Simulation summary

LiAgGa2Te4 [I-4] by HSE06 → theoretical band-gap energy 1.91 eV